Calculated properties

monoclinic ordered CaAl0.5In1.5O4 (Pm, monoclinic) by LDA => formation energy from the elements -2.43 eV/atom
hexagonal Sc3Cu2Zn3 (P-62m, hexagonal) by HSE06 => formation energy from the elements -0.27 eV/atom
Ru4Al3Ge (Pmmm) by SCAN+rVV10 => formation energy from the elements -0.75 eV/atom
tetragonal Cs2AgBr (P4/mmm, tetragonal) by PBEsol => formation energy from the elements -0.85 eV/atom
CsLuScF7 (Amm2) by LDA (remark: doubtful: it includes the strain energy of another functional's geometry) => formation energy from the elements -4.01 eV/atom
TaNbRu3 (Cmcm) by LDA => formation energy from the elements -0.15 eV/atom
cubic ZrAuGa (F-43m, cubic) by PET-OMat-S (machine-learned potential) => formation energy from the elements -0.57 eV/atom
orthorhombic NaMgVO4 (Cmcm, orthorhombic) by PBEsol => formation energy from the elements -2.51 eV/atom